Calculated properties

HSE06 ΔSCF on r2SCAN+rVV10 geometries gives a surface Zn atom (bonded to 3 O, and to O of the adsorbate; 0.7 Å below the adsorbate-free surface's top heavy atom; one of 3 alike) beside reacted Si(OEt)4 (split into C6H15O3Si (on O and Zn) and C2H5O (on Zn)) on bare a-InGaZnO4 (coverage 0.86 per nm²) (remark: its lab check passed, but had no case like this; one small patch, and a learned potential made the glass; other products may be lower) a ΔBE(Zn 2p3/2) vs. the substrate peak of 0.46 eV.